Calculated properties

At the HSE06 (partly with r²SCAN force constants) + T-matrix and Boltzmann transport level, substitutional Sn on the C site in 3C-carborundum (space group F-43m) (q = +3, 2S = 3, no scattering by free electrons or holes) (remark: the same calculation in r2SCAN missed its lab check on dopants that give free carriers; the defect's scattering is probably a little low; leaves out scattering by the defect's spin or reorientation; may not be converged in the phonon mesh; from a small supercell, whose images affect the defect strongly) shows a κ_ph (T = 300 K, n_def = 1 × 10¹⁷ cm⁻³) of 538 W m⁻¹ K⁻¹, a κ_L at 300 K with 1 × 10¹⁸ defects/cm³ of 515 W m⁻¹ K⁻¹, a lattice thermal conductivity κ_l (300 K, 1e19 defects/cm³) of 404 W m⁻¹ K⁻¹ and a κ_L at 300 K with 1 × 10²⁰ defects/cm³ of 176 W m⁻¹ K⁻¹.